Simulation summary

Crystal	Space group	Case	Method	Remark	Result	observed
CaF2	Fm-3m	neutral F vacancy, 24-atom cell	r2SCAN+D3(BJ)-ATM	-	calculated widest gap near the Fermi level 5.777 eV; calculated gap between filled and empty levels 1.092 eV	undoped CaF2 (Fm-3m): band gap 12.1 eV
trigonal SSe₇W₄	P3m1	substitutional Mo on the W site (Mo_W) (site 3 of 4), 1 of 12 replaced	GFN1-xTB (tight binding)	-	calculated widest gap near the Fermi level 0.879 eV; calculated gap between filled and empty levels 0.879 eV	-
Mg4CdO5	I4/m	-	HSE06	-	calculated widest gap near the Fermi level 3.809 eV; calculated gap between filled and empty levels 3.809 eV	-
rhombohedral Al₄As₄GaP	R3m	-	PBEsol	-	calculated widest gap near the Fermi level 1.187 eV; calculated gap between filled and empty levels 1.187 eV	-
monoclinic scandium aluminum nitride (ScAlN₂)	C2/m	neutral missing N atom (V_N), +1% biaxial strain in the (112̄0) plane (cubic {110}), 36-atom supercell	PBE	-	calculated widest gap near the Fermi level 0.316 eV; calculated gap between filled and empty levels 0.000 eV	-
cubic C₇Ge	P4̄3m	neutral H interstitial (Hᵢ), periodic cell with 64 atoms	HSE06@PBE	doubtful	calculated widest gap near the Fermi level 1.636 eV	-
zinc blende CHf	F4̄3m	-	PBEsol	-	calculated widest gap near the Fermi level 0.214 eV; calculated gap between filled and empty levels 0.214 eV	-
monoclinic GeN₈Si₅	Pm	-	HSE06@PBE	-	calculated widest gap near the Fermi level 5.602 eV; calculated gap between filled and empty levels 5.602 eV	-
trigonal sodium lithium sulfide (Na₃LiS₄)	P3m1	-	HSE06	-	calculated widest gap near the Fermi level 2.414 eV; calculated gap between filled and empty levels 2.414 eV	-
tetragonal hafnium zirconium oxide (HfZrO₄)	P4̄m2	neutral interstitial Zr (Zrᵢ), periodic cell with 24 atoms	rev-vdW-DF2	-	calculated widest gap near the Fermi level 1.892 eV; calculated gap between filled and empty levels 1.162 eV	-
CuAu-ordered GaAlAs2	P-4m2	P substituting for As, 1 in 16	HSE06@PBE	-	calculated widest gap near the Fermi level 1.804 eV; calculated gap between filled and empty levels 1.804 eV	-
Al2NP	R3m	neutral N vacancy, 28-atom cell	HSE06	doubtful: the moment doesn't fit the electron count, so bands are partly filled on this k-mesh	calculated widest gap near the Fermi level 0.371 eV; calculated gap between filled and empty levels 0.000 eV; net spin moment of the cell 1.997 μB; largest spin moment on one atom 0.087 μB	-